Calculated properties

Cs2KMn3Cl9 in R3m was studied in r2SCAN+U+rVV10 shifted to the HSE06 gap, where its refractive index at 589 nm (across c) equals 1.76 and its refractive index at 589 nm (along c) equals 1.78.